When BaCaZn in I4mm is calculated with r²SCAN, the resistivity from phonons at 300 K (in the basal plane) is 55.20 μΩ cm, the resistivity from phonons at 300 K (along c) is 46.63 μΩ cm, the electron-phonon coupling constant λ is 0.548 and the electrons' mean free path at 300 K is 4.326 nm. When rhombohedral CsCaSCl in R3m (at the lattice parameters of CaTlSCl) is calculated with r2SCAN+rVV10 (remark: without LO-TO splitting), the top optical phonon is 292 cm-1. When hexagonal Cu$_5$W in P$\bar{6}$2m is calculated with LDA, the energy of formation is 0.25 eV/atom. When trigonal GaGeP in P3m1 is calculated with Hartree-Fock+SOC, the lowest optical phonon at the zone centre (negative if imaginary) is 82.59 cm⁻¹. When monoclinic V$_2$CdTe$_4$ in C2/m (at the lattice parameters of MgV$_2$Te$_4$) is calculated with PBEsol, the largest spin moment on one atom is 1.976 μB. When tetragonal PdRb$_2$H$_2$ in I4/mmm is calculated with r²SCAN, the lattice constant a is 4.305 Å, the lattice constant c is 12.77 Å, the density is 3.921 g/cm³, the mean distance to the nearest neighbour is 2.200 Å and the mean distance from Rb to its 5 nearest neighbours is 3.028 Å. We ran r²SCAN on tetragonal Ag$_2$RhSc in I4/mmm and found that its resistivity times mean free path, ρλ (in the basal plane) is 20.38 10⁻¹⁶ Ω m² and its resistivity times mean free path, ρλ (along c) is 10.82 10⁻¹⁶ Ω m². When NaAgS in Cmme is calculated with TM (remark: doubtful: it relaxed to a cell whose proportions differ from the given one's by over 8%), the energy of formation is -0.56 eV/atom.